{"formula": "monoclinic barium bismuthate", "sg": "C2/m", "case": "+2% biaxial strain in the (100) plane", "xc": "PBE+D3(BJ)", "density of states within about 0.2 eV of the Fermi level [states/eV per atom]": 0.046, "energy relative to the unstrained cell [meV/atom]": 9.051, "mean in-plane stress, positive in tension [GPa]": 4.097}
{"formula": "Al2NiRh", "sg": "P4/mmm", "xc": "PBE", "volume [Å³/atom]": 12.9}